DFT results

OsTeSe in Pmn21 was studied in r2SCAN, where its G equals 90 GPa and its Young's modulus equals 222 GPa.
Within r2SCAN+rVV10, SbClF2 in Ama2 is found to have a volume of 21.2 Å3/atom.
GdO(OH) in P63mc was studied in r2SCAN+rVV10, where its computed direct gap E_g^dir equals 4.39 eV.
Within r2SCAN, Ba2Sb in P4/nmm is found to have a volume of 43.5 Å3/atom.
Ca3CrN3 in R-3 was studied in r2SCAN, where its maximum magnetic moment on an individual atom equals 0.98 μB, its saturation magnetization equals 0.00 T, its absolute value of the spin polarization at E_F equals 83 % and its magnetic energy difference ΔE = E_other − E_FM (lowest-energy other order) equals -19 meV per magnetic atom.
Nb5Bi4 in I4/m was studied in r2SCAN, where its volume equals 22.9 Å3/atom.
TaNb3Re3Os2 in I4mm was studied in r2SCAN, where its volume equals 16.0 Å3/atom.
In experiments on Mn3O4 (I41/amd), the density is 4.83 g/cm³. Mn3O4 in I41/amd was studied in r2SCAN+U, where its ρ_calc equals 4.80 g/cc and its formation energy with respect to competing phases equals -62 meV/atom.
YScCu2Ge2 in P-3m1 (element: H) was studied in r2SCAN, where its average H binding energy at interstitial sites equals 0.14 eV/atom, its volume expansion upon H insertion equals 3.8 %, its ΔE vs. competing phases (H-filled host) equals 61 meV/atom, its unsigned volume change on hydrogen uptake, per atom taken up equals 2.0 Å3 and its mean hydrogen binding energy in the H-filled host equals 0.14 eV.
RaBaBr4 in P4/mmm was studied in r2SCAN+rVV10, where its formation energy from the elements equals -2.51 eV/atom.
Hf2Ni3Be14 in R3m was studied in r2SCAN, where its net magnetization equals 0.00 Bohr magnetons per atom.
Mo3TlSb3 in P63/m (non-spin-polarized) was studied in r2SCAN+rVV10, where its formation energy from the elements equals 0.13 eV/atom.